DFT results

BaRhIrGa2 in I-4m2 / HSE06 (remark: doubtful: it includes the strain energy of another functional's geometry) / E_f -0.70 eV per atom
BaSr3SiGe3 in Pmm2 / PET-MAD-S 1.6 (machine-learned potential) / E_f -0.69 eV per atom
BaCoSiO6 in P312 / LDA (remark: not the ground state; doubtful) / E_f -2.22 eV per atom
Sn2Si2CGe3 in Amm2 / LDA (remark: doubtful: it includes the strain energy of another functional's geometry) / E_f 0.38 eV per atom
Sc3AsS2 in Immm / PBEsol / E_f -1.83 eV per atom
GaAl3PAs3 in Cm / vdW-DF3-opt1 (remark: doubtful: it includes the strain energy of another functional's geometry) / E_f -0.48 eV per atom
Ta4PdPt5 in Amm2 / r2SCAN / E_f -0.62 eV per atom
ScAg2Al3 in P6/mmm / PBEsol / E_f -0.24 eV per atom
Rb2Na2HgP2 in R-3m / PET-MAD-S 1.6+D3(BJ) (machine-learned potential) / E_f -0.43 eV per atom
In2B3N5 in I-4m2 / HSE06 / E_f -0.13 eV per atom
Hf4AuGeN2 in P-6m2 / MACE-MPA-0 (machine-learned potential) / E_f -1.13 eV per atom
BSeF in R3m / RPA@r²SCAN / E_f -1.38 eV per atom
K2HSI in P21/m / MACE-MPA-0+D3(BJ) (machine-learned potential) / E_f -1.27 eV per atom
Cs2Te5 in C2/m / r2SCAN / E_f -0.69 eV per atom
GaAl5Sb3As3 in P3m1 / mBEEF / E_f -0.39 eV per atom
CaCuZnAl in R3m / PBEsol / E_f -0.24 eV per atom